{"compound": "reaction Ru(acac)3* → Ru(CH3C(O)CHC(CH2)O)(acac)2* + H* on Ru(0001) precovered with 5.7 NH per nm²", "system": "1.59 nm² cell, acac: acetylacetonate", "method": "optB88-vdW//rev-vdW-DF2", "remark": "the same calculation in rev-vdW-DF2 missed its lab check on clean surfaces' barriers", "ETS − E(gas-phase reactant) [eV]": -1.82, "transition-state destabilization relative to the clean surface, both energies referenced to the gas (positive = less stable) [eV]": 1.07}